At the PBEsol level, a neutral N interstitial in Pt (Fm-3m) (27-atom cell, from the pure elements) shows a formation energy E_f of 2.4 eV. According to PBEsol, a neutral vacancy on the As sublattice (V(As)) (next to 1 Al and 3 Ga) in GaAl₄P₃As₂ (Cm, no. 8) (30-atom cell, from the pure elements) has a formation energy E_f of 3.3 eV. According to WC, a neutral S-on-W antisite in WS3 (P4/ncc) (32-atom cell, W-rich) (remark: doubtful: it includes the strain energy of another functional's geometry) has a formation energy E_f of 3.9 eV. At the r2SCAN level, a neutral Pt vacancy in Fe2PtNi (Cmmm) (32-atom cell, from the pure elements) shows a formation energy E_f of 2.5 eV.